Simulation summary

GGA-PBEsol run on NiBe₃ (space group I4/mmm, No. 139), neutral Hᵢ, 36-atom cell finished: largest displacement magnitude among host-lattice atoms = 0.073 Å